First-principles data

r²SCAN predicts that Ge13 Ho3 Ir4 in Pm-3n has a cell volume per atom of 18.0 Å³/atom.
r²SCAN gives Ag1 Mg8 Rh2 in Cmmm a plasma energy ħω_p of 4.61 eV, a root-mean-square Fermi velocity of 5.86 ×10⁵ m/s, a ρ_0λ product of 14.4 ×10⁻¹⁶ Ω m², a min. plasma freq. of 3.90 eV, a highest plasma frequency ω_p in any direction of 5.66 eV and a ρλ product along the best axis of 9.70 ×10⁻¹⁶ Ω m².
r²SCAN predicts that La2ScZnO in P4/mmm has a net spin moment of 0.17 Bohr magnetons per atom.
r²SCAN+rVV10 gives Au1 Br6 Cs1 Cu1 in P1 a J_s of 0.040 T.
r²SCAN gives Ge2 La1 Sc1 in Pnma an avg. Bader charge (La) of 1.40 e, an avg. Bader charge (Sc) of 1.31 e and an avg. Bader charge (Ge) of -1.36 e.
r²SCAN gives Sc4Au2ZnGa in R-3m an interband ε_2 at 3 eV of 11 and an interband ε_2 at 5 eV of 7.3.
r²SCAN predicts that Ag3 Au2 Zn9 in C2/m has a formation enthalpy of -0.06 eV/atom.
r²SCAN gives Ba4 O12 Pa3 Sr1 in Im-3m a L* of 42, an a* of 0.00, a CIE 1976 b* coordinate of 0.00 and a chroma (C*_ab) of 0.00.